Ni4PtCu (Cmmm) by r²SCAN => unscreened plasma frequency 5.43 eV, √⟨v_F²⟩ 3.13 ×10⁵ m/s, ρ·λ 7.69 ×10⁻¹⁶ Ω m², lowest Drude plasma frequency 5.16 eV, maximum plasma energy ħω_p 5.57 eV, product of bulk resistivity and mean free path (ρ0λ) along the optimal axis 7.43 ×10⁻¹⁶ Ω m²
PSbSc₃ (Pmmn, No. 59) by r²SCAN => DOS at EF 0.55 per eV per atom